DFT results

Q: What does r2SCAN+rVV10 give for one Co adatom on Co(0001) with substitutional Sb at x = 0.25 in the first atomic layer (remark: not checked against measurements; the adatom is metastable, as it's lower once it enters or rearranges the surface; the program warned about an electronic state; the added element's arrangement is assumed)?
A: The adatom–surface atom exchange barrier, Eex is 0.847 eV.

Q: What does r2SCAN+rVV10 give for Ta/Al(100) (single adatom) (remark: this method missed its lab check on barriers; a lower site may have been missed; the adatom is metastable, as it's lower once it enters or rearranges the surface)?
A: The adatom–surface atom exchange barrier, Eex is 0.150 eV.

Q: What does r2SCAN+rVV10 give for a single Ru adatom on Ta(110) with 0.25 ML Mn substituted into the top layer (remark: not checked against measurements; a lower route may have been missed; the program warned about an electronic state; the clean slab's structure differs between functionals; the added element's arrangement is assumed)?
A: The adatom–surface atom exchange barrier, Eex is 0.982 eV.